Calculated properties

FeInCrS4 [Imma]
functional: DFT (r2SCAN)
remark: the magnetic order is undecided
net moment: 0.0 μB per atom

BaSe3 [P-421m]
functional: DFT (r2SCAN)
net moment: 0.0 μB per atom

K2NiF4-type potassium tetrafluorocobaltate(II)
functional: r2SCAN+rVV10
net moment: 0.0 μB per atom

FeRuP [Pnma, no. 62], spin-unpolarized
functional: DFT (r2SCAN)
density: 9.07 g/cm³
cohesive energy: 5.11 eV/atom
states at Fermi level: 1.40 per eV per atom

TiIBr2 [Cmcm, no. 63]
functional: r2SCAN+D4
remark: the magnetic order is undecided
largest atomic moment: 0.90 μB
magnetisation: 0.09 T
lead of parallel spins over the best other order: 1 meV per magnetic atom

NaMgNbO4 [C2, no. 5]
functional: DFT (r2SCAN)
density: 3.73 g/cm³
energy above competing phases: 86 meV/atom
cohesive energy: 5.66 eV/atom

LiCrO2 [Fd-3m]
functional: DFT (r2SCAN)
bulk modulus: 146 GPa
measured: LiCrO2 (R-3m): bulk modulus = 161 GPa

Gd2Te3 [R-3]
functional: r2SCAN+rVV10
density: 6.29 g/cm³
energy above competing phases: 92 meV/atom
cohesive energy: 4.77 eV/atom
measured: Gd2Te3 (orthorhombic, Pnma): density = 7.7 g/cm³ (298 K)